Simulation summary

* LaBeAl (space group P-6m2): r2SCAN largest atomic magnetic moment 0.19 μ_B, saturation magnetic polarisation Js 0.14 T, magnitude of the spin polarisation P at the Fermi energy 17 %, energy of the lowest non-ferromagnetic order relative to the ferromagnetic state 55 meV per magnetic atom
* double perovskite Gd2MgO6Ti: r2SCAN largest atomic magnetic moment 6.85 μ_B, saturation magnetic polarisation Js 0.00 T, energy of the lowest non-ferromagnetic order relative to the ferromagnetic state -2 meV per magnetic atom
* AsKMn2S (space group I4mm): r2SCAN largest atomic magnetic moment 3.90 μ_B, saturation magnetic polarisation Js 0.00 T, energy of the lowest non-ferromagnetic order relative to the ferromagnetic state -498.2 meV per magnetic atom
* intermetallic Gd6Ag2Au (space group P-62m): r2SCAN largest atomic magnetic moment 7.62 μ_B, saturation magnetic polarisation Js 2.32 T, magnitude of the spin polarisation P at the Fermi energy 54 %, energy of the lowest non-ferromagnetic order relative to the ferromagnetic state 80 meV per magnetic atom
* osmium tungsten telluride Os2WTe3 (space group P4/mmm): r2SCAN largest atomic magnetic moment 0.54 μ_B, saturation magnetic polarisation Js 0.12 T, magnitude of the spin polarisation P at the Fermi energy 23 %, energy of the lowest non-ferromagnetic order relative to the ferromagnetic state 12 meV per magnetic atom
* MgMnFeF6 (space group C2/m): r²SCAN+U largest atomic magnetic moment 4.26 μ_B, saturation magnetic polarisation Js 0.54 T, energy of the lowest non-ferromagnetic order relative to the ferromagnetic state -11 meV per magnetic atom
* barium molybdenum technetium oxide Ba5Mo2Tc2O15 (space group P-3m1): r²SCAN+U largest atomic magnetic moment 1.51 μ_B, saturation magnetic polarisation Js 0.00 T, energy of the lowest non-ferromagnetic order relative to the ferromagnetic state -233.7 meV per magnetic atom
* ordered CoTe0.75Se0.25 (space group Pmm2): r²SCAN+rVV10 largest atomic magnetic moment 1.55 μ_B, saturation magnetic polarisation Js 0.00 T, magnitude of the spin polarisation P at the Fermi energy 0.0 %, energy of the lowest non-ferromagnetic order relative to the ferromagnetic state -14 meV per magnetic atom